Simulation summary

An F atom (bonded to O of the surface) of reacted F2 (split into F (on O) and HF (with H from the slab, with no bond to the surface)) on hydroxylated α-Al2O3(0001), with 15.3 bridging OH per nm² (coverage 0.73 per nm²) was studied in r2SCAN+rVV10 (remark: other products may be lower), where its bond length between adsorbate F and surface O equals 1.45 angstrom and its Δz above the uppermost heavy atom of the adsorbate-free surface equals 1.3 angstrom.